Computed values

* Tl2Co3F8 (space group #12): r2SCAN+U+rVV10 electron mass (at 3° from c) 0.83 m_e, electron mass (along b) 1.0 m_e, electron mass (at 3° from the normal to the bc plane) 4.8 m_e
* Sc2Pd2Ga3 (space group C2/m): r2SCAN bulk modulus 117 GPa
* TlMgUBr6 (space group #163): HSE06 calculated band gap 2.91 eV
* Sr2Pt4Ge3Si (space group #115): r2SCAN states at Fermi level with spin-orbit coupling 0.42 per eV per atom
* CaFeB14 (space group #74): r2SCAN shifted to the HSE06 gap refractive index at long wavelengths 3.32, electronic permittivity 11.0, refractive index at 589 nm 4.09, birefringence at long wavelengths 0.161, birefringence at 589 nm 0.837, onset of direct absorption at 1 per μm 1.74 eV
* Sr2Ag3InGe4 (space group P-4m2): r2SCAN resistivity times mean free path along worst axis 65.2 ×10⁻¹⁶ Ω m²
* V4Ge2N (space group #55): r2SCAN states at the Fermi level 0.49 per eV per atom
* Mg3Si4O10(O2) (space group #9): r2SCAN+rVV10 volume 12.0 Å³ per atom